DFT results

1. Tl2Hg3S4 (C2/c, #15): DD-r²SCANH with spin-orbit coupling excess of the least direct gap over the band gap by DD-r2SCANH 0.02 eV